Calculated properties

At the DFT-r2SCAN level, Nb₃V₈Sn in P3m1 shows a Bader partial charge averaged over Nb sites of 0.40 e, a Bader partial charge averaged over V sites of -0.06 e and a Bader partial charge averaged over Sn sites of -0.70 e. At the r²SCAN+rVV10 level, ordered CsI₀.₂Br₀.₈ in Immm shows a Bader partial charge averaged over Cs sites of 0.83 e, a Bader partial charge averaged over I sites of -0.80 e and a Bader partial charge averaged over Br sites of -0.84 e. At the DFT-r2SCAN level, CaPt₂ZnSi₂ in P3̄m1 shows a Bader partial charge averaged over Ca sites of 1.46 e, a Bader partial charge averaged over Pt sites of -1.72 e, a Bader partial charge averaged over Zn sites of 0.62 e and a Bader partial charge averaged over Si sites of 0.68 e. According to DFT-r2SCAN, ordered LaIn₀.₅Al₂.₅ in Amm2 has a Bader partial charge averaged over La sites of 1.27 e, a Bader partial charge averaged over In sites of -0.87 e and a Bader partial charge averaged over Al sites of -0.34 e.